Formula & Symmetry & Functional & CIE L* & Colour parameter a* & CIELAB b* (+ yellow, − blue) & C* \\
\hline
cubic Ti$_7$SiN$_8$ & Fm$\bar{3}$m, #225 & r²SCAN & 85 & -5 & 29 & 29 \\
rhombohedral Sc$_4$Pd$_2$CuZn & R$\bar{3}$m, #166 & r²SCAN & 67 & 13 & 13 & 18 \\
hexagonal ScAuZn & P$\bar{6}$2m, #189 & r²SCAN & 82 & 1 & 8 & 8 \\
monoclinic Ca$_2$GeSi$_2$ & C2/m, #12 & r²SCAN & 69 & 3 & -3 & 4 \\
tetragonal ThCr$_2$Ge$_2$ & I4/mmm, #139 & r²SCAN & 75 & 3 & -2 & 4 \\
tetragonal BaPdSn$_2$Si & I4mm, #107 & r²SCAN & 79 & -3 & -2 & 3 \\
rhombohedral PdVS$_2$ & R3m, #160 & r²SCAN & 72 & 1 & -5 & 5 \\
tetragonal Sc$_2$CuAu & P4/mmm, #123 & r²SCAN & 67 & 11 & 12 & 16 \\
tetragonal SrPtZnSi$_2$ & I$\bar{4}$m2, #119 & r²SCAN & 70 & -4 & -7 & 8 \\
orthorhombic GeIrO$_4$ & Cmmm, #65 & r²SCAN & 46 & -4 & -10 & 11 \\
Sr2MgAg3Sn4 & P-4m2 & r²SCAN & 72 & 3 & -2 & 3 \\
TiSeS & R3m & r²SCAN+rVV10 & 67 & 12 & 15 & 19 \\
orthorhombic V$_3$C & Pnma, #62 & r²SCAN & 80 & 1 & 0.00 & 1 \\
hexagonal Mo$_4$InAlC$_2$ & P$\bar{6}$m2, #187 & r²SCAN & 72 & 11 & -1 & 11 \\
YPd2Ge2 & I4/mmm & r²SCAN & 73 & 6 & 7 & 10 \\
Y3Ag & Immm & r²SCAN & 75 & 0.00 & -3 & 3 \\